* TiPtBa2O6(211) slab (space group Fm-3m): r²SCAN (remark: may be polar) surface formation energy 2.08 J m-2
* RuNi2NbTa2B4(121) slab (space group Pmm2), spin-unpolarized: PBEsol surface formation energy 3.16 J m-2
* brownmillerite Al2Ca2O5(110) slab: r²SCAN surface formation energy 1.53 J m-2
* AlN (space group Pmn21), (010) surface: r²SCAN surface formation energy 2.14 J m-2
* SnAl3KP4(11-23) slab (space group P3m1): r²SCAN+rVV10 (remark: may be polar) surface formation energy 1.03 J m-2
* Ru4Mn2N(01-11) slab (space group P-3m1): r²SCAN surface formation energy 2.24 J m-2
* NbTlI3Br2Cl(201) slab (space group Cc): r²SCAN+rVV10 surface formation energy 0.20 J m-2
* Cs2Se2S(111) slab (space group Pmn2_1): r²SCAN surface formation energy 0.17 J m-2